Calculated properties

rMS-RPBEl run on NbIr2Co in P4/mmm (remark: doubtful: it includes the strain energy of another functional's geometry) finished: energy relative to the Cmcm structure = 7.47 meV/atom
r²SCAN run on TiCoCu in P4/nmm (remark: doubtful: it includes the strain energy of another functional's geometry) finished: energy relative to the Cmcm structure = 3.63 meV/atom
PET-MAD-S 1.6 (machine-learned potential) run on lanthanum monogermanide in P63/mmc, NiAs-type input structure finished: energy relative to the Cmcm structure = 313.6 meV/atom
AM05 run on ferroelectric lithium tantalate finished: energy relative to the Cmcm structure = -173.1 meV/atom
PET-OMAD-S (machine-learned potential) run on YGe in P63/mmc, wurtzite-type initial configuration finished: energy relative to the Cmcm structure = 672.7 meV/atom
HSE06 run on BaIrGa2 in P63/mmc (remark: doubtful: it includes the strain energy of another functional's geometry) finished: energy relative to the Cmcm structure = 15.56 meV/atom
MACE-MPA-0 (machine-learned potential) run on rocksalt tin(II) selenide, relaxed from the rocksalt structure (remark: doubtful: it includes the strain energy of another functional's geometry) finished: energy relative to the Cmcm structure = -6.38 meV/atom
RPA@r2SCAN run on CuAl in P-6m2 finished: energy relative to the Cmcm structure = 156.0 meV/atom
TPSS run on CaZn in Pm-3m (remark: doubtful: it includes the strain energy of another functional's geometry) finished: energy relative to the Cmcm structure = 13.75 meV/atom
PET-OMAD-S (machine-learned potential) run on IrSn in R-3m finished: energy relative to the Cmcm structure = 274.4 meV/atom
r2SCAN+rVV10 run on Hf2FeSi in Amm2 (remark: doubtful: it includes the strain energy of another functional's geometry) finished: energy relative to the Cmcm structure = 69.07 meV/atom
r2SCAN+rVV10 run on copper peroxide in I41/amd (remark: doubtful: it includes the strain energy of another functional's geometry) finished: energy relative to the Cmcm structure = -2.52 meV/atom
LDA run on NaHg in Pm-3m (remark: doubtful: it includes the strain energy of another functional's geometry) finished: energy relative to the Cmcm structure = 17.14 meV/atom
LDA run on CePt in Pm-3m (remark: doubtful: it includes the strain energy of another functional's geometry) finished: energy relative to the Cmcm structure = 124.0 meV/atom
LDA run on CeGa in R-3m (remark: doubtful: it includes the strain energy of another functional's geometry) finished: energy relative to the Cmcm structure = 98.54 meV/atom
RPA@r2SCAN run on yttrium monocarbide in Fm-3m finished: energy relative to the Cmcm structure = -131.3 meV/atom
WC run on matlockite-type PbFBr (remark: doubtful: it includes the strain energy of another functional's geometry) finished: energy relative to the Cmcm structure = -52.21 meV/atom
LDA run on La2GaTe in P4/mmm (remark: doubtful: it includes the strain energy of another functional's geometry) finished: energy relative to the Cmcm structure = 75.28 meV/atom